First-principles data

r²SCAN run on TlIrTe₂ (space group P3̄m1), at the lattice parameters of KIrTe₂ finished: lowest optical phonon frequency at Γ (imaginary shown as negative) = 32.69 1/cm
HSE06 run on Cs₃RbCu₂P₂ (space group Pm) finished: lowest optical phonon frequency at Γ (imaginary shown as negative) = 34.59 1/cm
PBEsol run on Sc₂NS (space group P6₃/mmc) finished: lowest optical phonon frequency at Γ (imaginary shown as negative) = 136.0 1/cm, ρph(300 K) in the ab plane = 14.86 uOhm cm, c-axis resistivity due to electron-phonon scattering at room temperature = 153.4 uOhm cm, λe-ph = 0.298, mean free path of electrons at room temperature = 7.261 nm
r²SCAN run on Zn₂C (space group P6₃/mmc), at the lattice parameters of Al₂C finished: lowest optical phonon frequency at Γ (imaginary shown as negative) = 23.16 1/cm
PBEsol run on Al₂AsSb (space group P4̄m2), +2.4% biaxial strain parallel to (001) finished: lowest optical phonon frequency at Γ (imaginary shown as negative) = 76.45 1/cm, Tr(κL)/3 at room temperature = 35.66 W m-1 K-1, lattice thermal conductivity perpendicular to the c axis at room temperature = 38.16 W m-1 K-1, lattice contribution to the c-axis thermal conductivity at room temperature = 30.64 W m-1 K-1, mean κ_lat of the monoisotopic crystal at room temperature = 36.26 W m-1 K-1
SevenNet-0 (machine-learned potential) run on In₄NPAs₂ (space group R3m), -1% uniaxial strain parallel to [11̄00] finished: lowest optical phonon frequency at Γ (imaginary shown as negative) = 23.18 1/cm
MACE-MPA-0 (machine-learned potential) run on HfWN (space group P31m) finished: lowest optical phonon frequency at Γ (imaginary shown as negative) = 19.32 1/cm
r²SCAN run on NbPt (space group P4/mmm), at the lattice parameters of NbRh finished: lowest optical phonon frequency at Γ (imaginary shown as negative) = 163.2 1/cm